First-principles data

Crystal, Space group, Case, Theory, Work function [eV]
NiCu2Si(100) surface, I-4m2, thickness t = 9.0 Å, LDA, 4.96